First-principles data

| Crystal | Method | Remark | log10 of the rate constant of the forward reaction in s⁻¹ at 200 °C | log10 of the rate constant of the forward reaction in s⁻¹ at 300 °C | log10 of the rate constant of the forward reaction in s⁻¹ at 400 °C |
|---|---|---|---|---|---|
| dissociation of adsorbed CH2C(CH2)NC(CH2)N into adsorbed CH2C(CH2)N and CH2CN on Ni/Si-terminated NiSi(010) (lattice parameters b < a < c) | harmonic transition-state theory on r2SCAN+rVV10//rev-vdW-DF2 | the same calculation in rev-vdW-DF2 missed its lab check on barriers; the surface itself rearranges; the barrier may be too low, as DFT didn't follow the whole path | 8.5 | 9.5 | 10.2 |